When an O atom (bonded to 3 In and 1 Zn; 3.16 Å from the defect) at interstitial H (charge -1; as H on metal; nearest metals In at 1.8 Å, In at 2.0 Å, Zn at 2.4 Å, Zn at 2.7 Å and In at 3.2 Å) in non-crystalline In–Ga–Zn oxide with [In]:[Ga]:[Zn] = 2:1:2 is calculated with LAK on r2SCAN geometries (remark: such values missed their lab check; a learned potential made the glass; usually not the lowest form at this charge), the quadrupole coupling C_Q of ¹⁷O is 1.49 MHz.

We ran HSE06 on r2SCAN geometries on an O atom (bonded to 2 Ga and 1 Zn; 3.36 Å from the defect) at interstitial H (charge -1; as H on metal; nearest metals Ga at 1.7 Å, Ga at 1.8 Å, Zn at 2.7 Å, Zn at 3.0 Å and Ga at 3.1 Å) in amorphous gallium zinc oxide with an atomic Ga:Zn ratio of 2:1 (remark: such values missed their lab check; a learned potential made the glass; usually not the lowest form at this charge) and found that its quadrupole coupling C_Q of ¹⁷O is 5.90 MHz.

When an O atom (bonded to 2 In and 2 Zn; 2.67 Å from the defect) at an O vacancy (charge 0; the missing O was bonded to 4 Zn; nearest metals Zn at 1.6 Å, Zn at 1.7 Å, Zn at 1.8 Å, Zn at 2.4 Å and Zn at 3.4 Å) in amorphous In-Zn oxide (In:Zn = 1:2) is calculated with HSE06 on r2SCAN geometries (remark: such values missed their lab check; a learned potential made the glass), the quadrupole coupling C_Q of ¹⁷O is -1.89 MHz.

When an O atom (bonded to 1 In and 2 Ga; 3.27 Å from the defect) at an O vacancy holding two H (charge 0; as two H on metals; the missing O was bonded to 3 Ga; nearest metals Ga at 1.9 Å, Ga at 2.3 Å, Ga at 2.4 Å, Ga at 2.9 Å and Ga at 3.0 Å) in amorphous indium gallium oxide with an atomic In:Ga ratio of 1:2 is calculated with HSE06 on r2SCAN geometries (remark: such values missed their lab check; a learned potential made the glass), the quadrupole coupling C_Q of ¹⁷O is -5.19 MHz.

We ran HSE06 on r2SCAN geometries on an O atom (bonded to 1 In and 2 Zn; 1.56 Å from the defect) at interstitial H (charge -1; as a hydroxyl; nearest metals Zn at 2.2 Å, In at 2.4 Å, Zn at 2.4 Å, Zn at 2.7 Å and Zn at 3.0 Å) in non-crystalline In–Ga–Zn oxide with [In]:[Ga]:[Zn] = 1:1:2 (remark: such values missed their lab check; a learned potential made the glass; it may ionize in a larger cell; metals trap two of the electrons, and in HSE06 such forms are almost never as stable as charge +1) and found that its quadrupole coupling C_Q of ¹⁷O is 3.21 MHz.

We ran r2SCAN with semicore states on an O atom (bonded to 1 In and 2 Ga at 1.86 to 2.16 Å) in amorphous InGaZnO4 (cooled at 3 K/ps) (defect-free, quenched sample 6) (remark: such values missed their lab check; a learned potential made the glass) and found that its quadrupole coupling C_Q of ¹⁷O is 5.62 MHz.

We ran r2SCAN with semicore states on an O atom (bonded to 2 In and 2 Zn at 1.98 to 2.19 Å) in amorphous indium zinc oxide with an atomic In:Zn ratio of 1:1 (pristine structure from quench run 6) (remark: such values missed their lab check; a learned potential made the glass) and found that its quadrupole coupling C_Q of ¹⁷O is 2.71 MHz.

When an O atom (bonded to 1 In, 1 Ga and 2 Zn; 3.89 Å from the defect) at an O vacancy holding two H (charge 0; as two H on metals; the missing O was bonded to 3 In and 1 Zn; nearest metals In at 2.0 Å, Zn at 2.3 Å, In at 2.5 Å, In at 2.5 Å and Zn at 2.6 Å) in amorphous In-Ga-Zn oxide (In:Ga:Zn = 2:1:3) is calculated with LAK on r2SCAN geometries (remark: such values missed their lab check; a learned potential made the glass), the quadrupole coupling C_Q of ¹⁷O is 2.37 MHz.

We ran DFT-r2SCAN on an O atom (bonded to 3 Ga; 3.73 Å from the defect) at interstitial H (charge -1; as a hydroxyl; nearest metals Ga at 2.3 Å, Ga at 2.5 Å, Ga at 2.5 Å, Ga at 2.9 Å and In at 3.3 Å) in non-crystalline In–Ga–Zn oxide with [In]:[Ga]:[Zn] = 1:4:1 (remark: such values missed their lab check; a learned potential made the glass; metals trap two of the electrons, and in HSE06 such forms are almost never as stable as charge +1; includes a lasting rearrangement of the glass) and found that its quadrupole coupling C_Q of ¹⁷O is 5.42 MHz and its field-gradient asymmetry η is 0.28.

We ran DFT-r2SCAN on an O atom (bonded to 2 In and 1 Ga; 2.71 Å from the defect) at interstitial H (charge +1; as a hydroxyl; nearest metals Zn at 2.3 Å, Ga at 2.6 Å, In at 2.6 Å, In at 2.7 Å and Ga at 2.9 Å) in non-crystalline In–Ga–Zn oxide with [In]:[Ga]:[Zn] = 2:3:1 (remark: such values missed their lab check; a learned potential made the glass) and found that its quadrupole coupling C_Q of ¹⁷O is 4.94 MHz and its field-gradient asymmetry η is 0.43.

When an O atom (bonded to 4 Zn; 3.89 Å from the defect) at interstitial H (charge -1; as a hydroxyl; nearest metals Zn at 2.4 Å, Zn at 2.5 Å, Zn at 2.7 Å, Zn at 2.8 Å and In at 2.8 Å) in amorphous indium zinc oxide with an atomic In:Zn ratio of 1:5 is calculated with HSE06 on r2SCAN geometries (remark: such values missed their lab check; a learned potential made the glass; it may ionize in a larger cell; metals trap two of the electrons, and in HSE06 such forms are almost never as stable as charge +1; includes a lasting rearrangement of the glass), the quadrupole coupling C_Q of ¹⁷O is 2.80 MHz.

We ran LAK on r2SCAN geometries on an O atom (bonded to 2 Ga and 1 Zn; 2.92 Å from the defect) at an O vacancy holding one H (charge +1; as H on metal; the missing O was bonded to 2 Ga and 1 Zn; nearest metals Ga at 1.8 Å, Zn at 2.0 Å, Ga at 3.1 Å, Ga at 3.5 Å and Zn at 3.6 Å) in amorphous gallium zinc oxide with an atomic Ga:Zn ratio of 1:1 (remark: such values missed their lab check; a learned potential made the glass) and found that its quadrupole coupling C_Q of ¹⁷O is 4.24 MHz.